Calculations on Al3Ti (space group I4/mmm) (0.2 at.% excess Ti, D022 structure) with r²SCAN + transition-state theory with r²SCAN vibrations (remark: this method missed its lab check on diffusion in compounds; uses lower magnetic states in which it wasn't relaxed; a lower path may exist) yield an Arrhenius activation energy of the c-axis mass-transport diffusion coefficient of Ti (not the tracer coefficient) at 300 °C of 3.67 eV, a log₁₀(D_c / cm² s⁻¹) for net Ti transport at 100 °C (non-tracer) of -51.9, a log₁₀(D_c / cm² s⁻¹) for net Ti transport at 300 °C (non-tracer) of -34.6, a log₁₀(D_c / cm² s⁻¹) for net Ti transport at 400 °C (non-tracer) of -29.8, a c-axis diffusion prefactor D_0 for net mass transport of Ti (non-tracer) of 0.005 cm²/s and an activation volume of the non-tracer, net-transport diffusivity of Ti in the [001] direction of 1.07 atomic volumes.
Calculations on TiSi2 (space group Fddd) (0.2 at.% excess Si, with a the shortest axis and c the longest) with PBEsol + transition-state theory with r²SCAN vibrations (remark: the same calculation in r2SCAN missed its lab check on diffusion in compounds; leaves out a mechanism that could be faster; a lower path may exist) yield an E_a of the net-transport (non-tracer) diffusivity of Ti along a at 300 °C of 4.48 eV, a log₁₀ of the a-axis Ti diffusivity for net mass transport (not the tracer diffusivity) in cm²/s at 100 °C of -63.0, a log₁₀ of the a-axis Ti diffusivity for net mass transport (not the tracer diffusivity) in cm²/s at 300 °C of -41.9 and a log₁₀ of the a-axis Ti diffusivity for net mass transport (not the tracer diffusivity) in cm²/s at 400 °C of -36.1.